Crystal  Symmetry  Case  Method  Remark  Result
gas-phase dissociation InMe3(CO)⁻ → InMe3⁻ + CO  -  -  ωB97M-V//ωB97X-D3(BJ)  not checked against measurements  dissociation energy at 0 K 0.34 eV
OH-terminated amorphous SiO₂ (4.1 OH nm⁻²)  -  reaction [C2H3O2]* + HfI4 → I* + [C2H3O2]HfI3 at a full inhibitor layer of acetic acid (bound by AcOH + OH* → C2H3O2* + H2O; 3.4 per nm²), in-plane cell area 1.45 nm²  r²SCAN+rVV10  not checked against measurements; one patch of a glass that a learned potential made; the slab has a lower form  transition-state energy (relative to the separated reactants) 0.49 eV; activation barrier (from the adsorbed state) 2.00 eV; reaction energy (from the separated reactants to the adsorbed products) -0.59 eV; reaction energy (from the separated reactants to the separated products) 0.24 eV
GaN  -  point defect Tiᵢ, q = +3, S = 1/2, approximate Cs symmetry  hybrid DFT (HSE06)  -  net spin on all the Ga atoms 0.07 electrons; net spin on all the N atoms 0.09 electrons; net spin on all the Ti atoms 0.84 electrons
surface reaction AlH(CH₃)₂F(ads) + RhF₅(ads) → Al(CH₃)₂F(ads) + RhHF₅(ads) on Al/Rh-terminated RhAl(110)  -  -  r²SCAN+rVV10//rev-vdW-DF2  this method puts whole depositions too far uphill; a pose with a barely broken bond is lower; the surface itself rearranges  reaction energy (each species adsorbed separately) 1.59 eV
free-standing (210) slab of antipolar orthorhombic (Pbca) Hf₀.₅Zr₀.₅O₂ with 8 cation layers  -  indexed with a = 10.0 Å, b = 5.2 Å, c = 5.1 Å, alternating Hf/Zr layers, no adsorbates  one-shot HSE06 on r²SCAN+rVV10 orbitals and geometries  not checked against measurements; the k-mesh can miss a band edge  electron affinity (from the bulk band edge, face with the higher vacuum level) 1.34 eV; electron affinity (from the bulk band edge, face with the lower vacuum level) 1.23 eV
Zn-Zr co-doped wurtzite GaN with 8.33% Zn and 8.33% Zr on the cation sites  -  (0001) film, ε_xx = ε_yy = 0%, single SQS cell (Ga₄₀Zn₄Zr₄N₄₈), single ferroelectric domain  DFT (r2SCAN)  not checked against measurements  piezoelectric constant e33 1.13 C/m²; piezoelectric constant e31 -0.48 C/m²; piezoelectric constant e15 -0.28 C/m²; piezoelectric constant e31,f of a clamped film -0.83 C/m²
GaInZnO₄  R3m, no. 160  point defect Pt_In, ordered model, q = +1  DFT (r2SCAN)  -  displacement of Pt from the lattice site 0.01 Å
amorphous 1:4:1 indium-gallium-zinc oxide  -  Ga atom (bonded to 4 O at 1.83 to 1.89 Å) (the highest in coupling of 3 such), non-defective cell, melt-quench realization 2  r²SCAN with semicore states  such values missed their lab check; a learned potential made the glass  quadrupole coupling C_Q of ⁷¹Ga 27.9 MHz
amorphous 1:3:6 indium-gallium-zinc oxide  -  O atom (bonded to 1 Ga and 4 Zn; 3.95 Å from the defect) at an O vacancy holding one H (charge +1; as H on metal; the missing O was bonded to 1 Ga and 3 Zn; nearest metals Zn at 1.8 Å, Zn at 1.9 Å, Zn at 2.3 Å, Ga at 2.8 Å and Zn at 3.3 Å)  HSE06 on r²SCAN geometries  such values missed their lab check; a learned potential made the glass  quadrupole coupling C_Q of ¹⁷O -2.86 MHz
bare (100) face of TiN  -  isopropanol adsorbed, in-plane cell area 1.16 nm²  transition-state theory on r²SCAN+rVV10  not checked against measurements; its electronic state is in doubt  Arrhenius activation energy of molecular desorption (250 °C) 0.84 eV; log10 of the prefactor of molecular desorption in s⁻¹ (250 °C) 16.8; log10 of the rate constant of molecular desorption in s⁻¹ (150 °C) 6.8; log10 of the rate constant of molecular desorption in s⁻¹ (250 °C) 8.7; log10 of the rate constant of molecular desorption in s⁻¹ (350 °C) 10.0; log10 of the rate constant of molecular desorption in s⁻¹ (450 °C) 10.9
isolated neutral P–Co diatomic system  -  zero of energy at infinitely separated atoms, lowest electronic state obtained  scalar-relativistic PBE0  not checked against measurements  interaction energy (1.8 Å apart) -1.357 eV; interaction energy (2 Å apart) -2.056 eV
the first transition state in the aqueous cleavage of the Si-H bond of Si(SiH3)(OH)2-H (a cluster model of silicon) by water  -  3 further explicit waters, in pure water, associative path; at this point: Si-O forms and 2 H transfers  ωB97M-V/SMD//B3LYP-D4  -  Si-H Wiberg bond order (bond to the leaving group) 0.73; intrinsic atomic orbital charge on the central Si 1.27 e; intrinsic atomic orbital charge on the leaving H -0.32 e; Si-O Wiberg bond order (forming bond) 0.48
zinc-blende AlAs  -  Bi on Al's site  DFT (r2SCAN)  -  unpaired electrons (charge +2) 0.0; unpaired electrons (charge +1) 1; unpaired electrons (charge 0) 0.0; local moment on the Bi atom (charge +1, in its PAW sphere) 0.01 μB
Hf-doped rutile TiO₂ (1 Hf replacing Ti in 8 formula units)  -  (110) epi layer, fully strained to SnO₂, sp. gr. Cm, ideal rutile cell setting, a ≤ b  r²SCAN+rVV10  this method missed its lab check; functionals give different space groups; for one orientation of the dopants; the cell is polar, so this may be a frozen ferroelectric's response; r2SCAN+rVV10 missed a lab check of how strain shifts anatase's soft mode; undoped rutile TiO2 comes out much too soft  soft-mode frequency along a 41 cm-1; soft-mode frequency along b 41 cm-1; soft-mode frequency along c 96 cm-1; soft-mode share of the ionic permittivity along a 0.26; soft-mode share of the ionic permittivity along b 0.26; soft-mode share of the ionic permittivity along c 0.27
a-HfO₂/a-SiO₂ between TiN(001) electrodes with 1.7 extra O atoms per nm²  -  Ti atom (bonded to 6 N at 1.88 to 2.41 Å; bonded to the added N; 0.3 Å outside the electrode's outer plane against the amorphous HfO2) at interstitial N (2.1 Å into the amorphous HfO2 from the electrode's outer plane) in a stack  PBEsol ΔSCF on r²SCAN geometries  atoms' shifts narrowly missed their lab check; one small model of the interface; includes a wider rearrangement of the stack  core-level Ti 2p binding-energy shift (relative to the same atom without the defect) 0.57 eV; initial-state part of the Ti 2p shift (relative to the same atom without the defect) 0.21 eV; final-state (screening) part of the Ti 2p shift (relative to the same atom without the defect) 0.36 eV
H-covered 4H-SiC(000-1) with bilayer steps, apart from the reacting sites  -  reaction CH3* + H* → CH4(g) (recombinative desorption) at an atom of a step's edge and the lower terrace's nearest (Si-CH3 and C-H), in-plane supercell area 2.62 nm²  RPBE//r²SCAN+rVV10  r2SCAN+rVV10 missed its lab check on barriers; a state with two lone dangling bonds may have a lower, spin-polarized form  activation barrier 3.10 eV; reverse barrier (from the adsorbed products) 0.48 eV; overall barrier (largest rise from any state to a later one, desorption included) 3.10 eV
H-covered Si(001)-2×1  -  reaction GeH4(g) + H* → GeH3* + H2(g) (exchange with a surface group; the molecule's Ge atom gives one of its own H atoms to the leaving group, and takes the surface's) at a surface Ge atom next to Ge, 2.36 nm² cell  ωB97M-V//r²SCAN+rVV10 with a CCSD(T) cluster correction  not checked against measurements  adsorption energy before reaction (negative if bound) -0.25 eV; reaction energy (from the separated reactants to the separated products) -0.44 eV; reaction energy (from the separated reactants to the adsorbed products, before desorption) -0.48 eV; desorption energy of the gaseous product 0.04 eV
the gas-phase dissociative electron attachment e⁻ + Ta(NtBu)H2 → Ta(NtBu)H + H⁻  -  -  PBE0-D3(BJ)//ωB97X-D3(BJ)  not checked against measurements; a ground state's spin is unsure; lacks the spin-orbit correction  thermochemical threshold energy at 0 K 2.69 eV
the gas-phase ligand exchange RuF5 + SiH2Cl2 → RuHF4 + SiHCl2F  -  -  ωB97X-D3(BJ)  -  reaction entropy at 298 K and 1 bar 6.7 J/(mol K); zero-point contribution to the reaction enthalpy 0.0 kJ/mol
bare C54-TiSi2(001)  -  F atom (bonded to Si of the surface) of reacted NF3 (split into N (on Si and Ti), F (on Si) and 2 × F (on Ti)), coverage 0.64 per nm²  r²SCAN on r²SCAN+rVV10 geometries  the thin slab distorts; the surface is metastable, as it has a lower form; other products may be lower  Bader charge of F (ground state) -0.85 e; Bader charge of F (with the core hole, counting its charge) -0.06 e; adsorbate's gain of Bader electrons with the core hole (which overstates the charge transfer) 0.31
a shorted capacitor of tetragonal (P4mm) PbTiO3 (001) between Pt(001) electrodes  -  13 cation planes thick, ending in PbO, fcc Pt strained to fit the film, abrupt single-domain model, planes counted from the interface that the polarization points away from  r²SCAN+rVV10  not checked against measurements  density of states at the Fermi level in cation plane 1 0.13 per eV per cation; density of states at the Fermi level in cation plane 2 0.033 per eV per cation; density of states at the Fermi level in cation plane 3 0.0046 per eV per cation; density of states at the Fermi level in cation plane 4 0.0012 per eV per cation; density of states at the Fermi level in cation plane 5 0.00014 per eV per cation; density of states at the Fermi level in cation plane 6 4.6e-05 per eV per cation
β-Si₃N₄  -  C_N-P_Si associate, charge +1, spin 1/2, on the N site with 3 Si at a mean 1.73 Å, about Cs symmetry, nucleus: N with 1 P at 1.66 Å and 2 Si at 1.78 Å, 2.77 Å from the atom with the most spin, mean of 2 alike  PBEsol on HSE06 geometries  -  isotropic ¹⁴N hyperfine coupling a 3.04 MHz; axial ¹⁴N hyperfine coupling b (A∥ = a + 2b) 1.30 MHz; quadrupole coupling eQVzz/h of ¹⁴N -2.95 MHz; net spin on the atom (in its Voronoi cell) 0.021 electrons
dissociative electron ionisation of an isolated TaBr₅ molecule into TaBr₄⁺, atomic bromine and 2 outgoing electrons  -  -  r²SCAN-D4//ωB97X-D3(BJ)  not checked against measurements  thermochemical threshold energy at 0 K 9.76 eV
pristine molybdenum (110) substrate  -  Hf atom (bonded to 4 O, and to Mo of the surface) of intact adsorbed Hf(OMe)4, θ = 0.89 nm⁻²  r²SCAN ΔSCF on r²SCAN+rVV10 geometries  not checked against measurements; less sure for a transition metal in a compound  core-level Hf 4f7/2 binding-energy shift (relative to Hf bonded to 4 O in gaseous Hf(OMe)4, after adding the adsorbate-free surface's work function) -1.73 eV; initial-state part of the Hf 4f7/2 shift (relative to Hf bonded to 4 O in gaseous Hf(OMe)4, after adding the adsorbate-free surface's work function) 1.31 eV; final-state (screening) part of the Hf 4f7/2 shift (relative to Hf bonded to 4 O in gaseous Hf(OMe)4, after adding the adsorbate-free surface's work function) -3.04 eV